Calculated properties

* Al_Ga with added F near the a-HfO2/a-InGaZnO4 interface, 6.4 Å from interface 1 on the amorphous InGaZnO4 side: HSE06 (remark: one site in one model; shallow levels aren't counted) charge state stable throughout the band gap of amorphous InGaZnO4 -1 e
* boron interstitial close to the amorphous SiO2/amorphous InGaZnO4 interface, d = 0.6 Å from interface 2 into a-SiO2, bonding: 3 O (q = +3), 3 O (q = +1): r2SCAN (remark: one site in one model; shallow levels aren't counted; includes a wider rearrangement of the stack; the defect moves or rebonds away from this site) charge state stable throughout the band gap of amorphous InGaZnO4 3 e